Simulation summary

Task: estimate the r²SCAN result for the point defect Moᵢ in corundum (aluminum(III) oxide) (net magnetization 2 μB (q = +4), 3 μB (q = +3)) (remark: the same atoms are lower as another defect; an unsure charge correction).
Answer: offset ΔQ of the potential energy curve minima for charge states +4 and +3 0.95 amu^½ Å and maximum atomic displacement between charge states +4 and +3 0.08 Å

Task: estimate the r²SCAN result for a vacancy of As next to interstitial H in zinc-blende GaAs (space group F-43m) (net spin 0 μB at charge +2 and 1 μB at charge +1, in a metastable form at charge +1) (remark: one charge is never the lowest (negative U)).
Answer: offset ΔQ of the potential energy curve minima for charge states +2 and +1 5.48 amu^½ Å and maximum atomic displacement between charge states +2 and +1 0.58 Å

Task: estimate the DD-r2SCAN result for the V(Si)–Mg(Si) pair in 4H-carborundum (space group #186) (kk configuration on Si sites, total magnetic moment 1 μ_B for q = -1 and 2 μ_B for q = -2, metastable configuration for q = -2) (remark: the same atoms are lower as another defect; may be a broken-symmetry spin state; the spin is unsure; the pair isn't bound at some charges).
Answer: offset ΔQ of the potential energy curve minima for charge states -1 and -2 3.80 amu^½ Å and maximum atomic displacement between charge states -1 and -2 0.80 Å

Q: What does r²SCAN give for a vacancy of Zr in ZrSiO4 (space group I41/amd) (net spin 2 μB at charge +2 and 1 μB at charge +1) (remark: the spin is unsure)?
A: The offset ΔQ of the potential energy curve minima for charge states +2 and +1 is 1.82 amu^½ Å and the maximum atomic displacement between charge states +2 and +1 is 0.13 Å.

Q: What does HSE give for Ca on Al's site next to interstitial H in wurtzite AlN (space group P63mc) (net spin 1 μB at charge +1 and 0 μB at charge 0)?
A: The offset ΔQ of the potential energy curve minima for charge states +1 and 0 is 1.48 amu^½ Å and the maximum atomic displacement between charge states +1 and 0 is 0.15 Å.

Q: What does HSE give for Ge on Si's site near the interface of HfO2/SiO2 on Si(001) (1.2 Å into the amorphous SiO2 from interface 2, the first interface of SiO2 with HfO2, at a site bonded to 4 O) (remark: one site in one model; one charge is only metastable; includes a wider rearrangement of the stack; this method missed its lab check; includes rebonding)?
A: The total mass-weighted displacement, -1/-2 is 7.9 amu^½ Å.

Q: What does DD-r2SCAN give for the Hᵢ–Cᵢ pair in cubic diamond (carbon) (net magnetization 0 μB (q = +1), 1 μB (q = 0))?
A: The offset ΔQ of the potential energy curve minima for charge states +1 and 0 is 0.34 amu^½ Å and the maximum atomic displacement between charge states +1 and 0 is 0.03 Å.

Q: What does HSE give for near-interfacial O_i defect in an a-HfO₂/a-InGaZnO₄ stack (3.2 Å into the amorphous HfO2 from interface 2, bonded to 1 Hf + 1 O at charge +2, bonded to 1 Ga + 2 In + 1 Zn at charge -2) (remark: one site in one model; a metastable level; not converged with the cell's size; its depth differs with its charge; this method missed its lab check; includes rebonding)?
A: The total mass-weighted displacement, +2/+1 is 14.9 amu^½ Å.

Task: estimate the HISS result for the Cᵢ–Zn(Si) pair in diamond cubic elemental silicon (space group #227) (net magnetization 1 μB (q = +1), 0 μB (q = 0)) (remark: it has rearranged away from the named sites; the same atoms are lower as another defect).
Answer: offset ΔQ of the potential energy curve minima for charge states +1 and 0 4.62 amu^½ Å and maximum atomic displacement between charge states +1 and 0 0.49 Å

Q: What does HSE give for interstitial O near the interface of Al2O3 on 4H-SiC(0001) (0.4 Å into the amorphous Al2O3 from interface 2, the C face, (000-1), of 4H-SiC against Al2O3, bonded to 1 C + 2 Si at charge +2, bonded to 1 Al + 1 C at charge -2) (remark: one site in one model; includes a wider rearrangement of the stack; involves a charge that breaks a bond of the interface's own; not converged with the cell's size; this method missed its lab check; includes rebonding)?
A: The total mass-weighted displacement, 0/-2 is 11.9 amu^½ Å.

Q: What does HSE give for the V(Zn)–Cu(Zn) pair in wurtzite zinc monoxide (space group #186) (spin magnetic moments of 2 and 1 μB in charge states -1 and -2, respectively, metastable in charge state -1)?
A: The offset ΔQ of the potential energy curve minima for charge states -1 and -2 is 2.31 amu^½ Å and the maximum atomic displacement between charge states -1 and -2 is 0.20 Å.

Q: What does HSE give for near-interfacial nitrogen vacancy in the Al₂O₃/Al₀.₂₅Ga₀.₇₅N(0001) system (Al₀.₂₅Ga₀.₇₅N (0001̄) N-face against Al₂O₃, interface 2, 6.1 Å into Al₀.₂₅Ga₀.₇₅N, site bonded to 4 Ga) (remark: one site in one model; not converged with the cell's size; this method missed its lab check)?
A: The total mass-weighted displacement, +3/+1 is 7.4 amu^½ Å.